DFT results

Zr(C2H5)F3* → Zr(C2H4)F3* + H* on D0₂₃-ZrAl3(110), Al-terminated
functional: rev-vdW-DF2
remark: this method puts whole depositions too far uphill
reaction energy (each species adsorbed separately): 0.05 eV

surface reaction CHCCHCHCCH2C_ads → CCH2CCHCHCC_ads + H_ads on single-crystal Ir(100)
functional: RPBE//rev-vdW-DF2
remark: not checked against measurements
reaction energy (each species adsorbed separately): 0.34 eV

decomposition of Al(CH3)2Cl* to Al(CH3)2* + Cl* on the Al/Ni termination of NiAl(110) in the presence of preadsorbed aluminum (12.8 atoms/nm²), 0.94 nm² surface supercell
functional: rev-vdW-DF2
remark: this method puts whole depositions too far uphill; an adsorbed state may be short-lived; the surface itself rearranges
reaction energy (each species adsorbed separately): 0.22 eV

reaction Al(CH3)* + H* → Al* + CH4* on Al/Cu-terminated θ-CuAl2(101)
functional: RPBE//rev-vdW-DF2
remark: this method puts whole depositions too far uphill
reaction energy (each species adsorbed separately): -0.14 eV

surface reaction CHCHCCHCHCHCO_ads → CHCHCCHCHCHC_ads + O_ads on single-crystal Rh(100)
functional: rev-vdW-DF2
remark: not checked against measurements
reaction energy (each species adsorbed separately): 0.32 eV

reaction AlCpCl* → AlCl* + (Cp)* on Al-terminated Ni2Al3(10-11)
functional: rev-vdW-DF2
remark: this method puts whole depositions too far uphill
reaction energy (each species adsorbed separately): -0.65 eV

non-crystalline LaAlO3, reaction La-O + H2 → La-H + H-O of one molecule with one La-O bond, attack at La 6-fold coordinated by O, leaving O 3-fold coordinated by La at 118° and 127° to the reacting bond, one 2.22 Å bond chosen for low product energy
functional: r2SCAN+rVV10
remark: this method missed its lab check on reaction energies; a learned potential made the glass; the search is unsure in glasses with a metal; the attacked bond doesn't fully break
reaction energy (from the free gas and the empty glass, negative if favourable): -0.21 eV

NH2/NH-terminated β-Si3N4(10-10) (4.5 NH2/nm², 4.5 NH/nm²), etch step (*N)2SiF2 + HF(g) → (*N)SiF3 + *NH (HF breaking the Si-N back bond; once the site has reacted with 1 HF), 1.32 nm² supercell
functional: RPBE//r2SCAN+rVV10
remark: not checked against measurements; other bonds change too
reaction energy (from the separated reactants to the product, at the best site found): -0.79 eV

CH3CH2OH(ads) → CH3CHOH(ads) + H(ads) on chd-precovered (1.9 nm⁻²) Ru(0001), 1.59 nm² cell, chd: 1,3-cyclohexadiene
functional: rev-vdW-DF2
remark: not checked against measurements
reaction energy (each species adsorbed separately): -0.20 eV

reaction Mo((CH3)3CN)2(NH3)* → Mo((CH3)3CNH)((CH3)3CN)(NH2)* on Mo/N-terminated β-Mo2N(001)
functional: rev-vdW-DF2
remark: this method puts whole depositions too far uphill; the program warned about an electronic state
reaction energy (each species adsorbed separately): -0.54 eV

elementary step CHCHC* → CHC* + CH* over Al/Cu-terminated η2-CuAl(001) with lattice axes ordered b < c < a
functional: optB88-vdW//rev-vdW-DF2
remark: not checked against measurements
reaction energy (each species adsorbed separately): 0.40 eV

α-cristobalite SiO2(101) with 4.9 single silanols per nm², etch step (*O)SiF3 + HF(g) + NH3(g) → *OH + NH3(g) + SiF4(g) (HF breaking the last Si-O back bond, with NH3 as the proton's relay), 1.63 nm² cell
functional: RPBE//r2SCAN+rVV10
remark: not checked against measurements
reaction energy (from the separated reactants to the separated products): -0.26 eV
reaction energy (from the separated reactants to the separated products, at the best site found): -0.26 eV
reaction energy (from the separated reactants to the adsorbed products, before desorption): -0.52 eV
desorption energy of both gaseous products: 0.25 eV